DFT results

crystal & space group & method & result \\
\hline
Sr3AlN3 & P63/m & DFT-r2SCAN & field gradient Vzz (Sr) 12.0 ×10²¹ V/m²; field gradient's asymmetry (Sr) 0.08; quadrupole coupling size (Sr) 88.9 MHz; highest NQR line (Sr) 14.8 MHz; field gradient Vzz (Al) 6.95 ×10²¹ V/m²; field gradient's asymmetry (Al) 0.00 \\
intermetallic Y$_3$Ni$_2$PtIn$_3$ & P$\bar{6}$2m, No. 189 & DFT-r2SCAN & field gradient Vzz (Y) -0.64 ×10²¹ V/m²; field gradient's asymmetry (Y) 0.42; field gradient Vzz (Ni) 6.82 ×10²¹ V/m²; field gradient's asymmetry (Ni) 0.00; quadrupole coupling size (Ni) 26.7 MHz; highest NQR line (Ni) 13.4 MHz \\